Simulation summary

| crystal | system | functional | remark | Bader charge on N in the ground state [e] | net Bader charge of the core-ionized nitrogen atom, core-hole charge included [e] |
|---|---|---|---|---|---|
| amorphous Si3N4 with NH2 and NH surface densities of 4.3 and 4.3 nm⁻², respectively | surface N atom (bonded to 2 H, and to C of the adsorbate; donating an H bond to N; 0.5 Å below the adsorbate-free surface's top heavy atom) beside reacted Mo(CO)6 (turned into C6H2MoNO6 (with NH2 from the slab, on Si)), θ = 0.86 nm⁻² | r²SCAN on r²SCAN+rVV10 geometries | one small patch, and a learned potential made the glass; the surface is metastable, as it has a lower form; other products may be lower | -1.38 | -1.32 |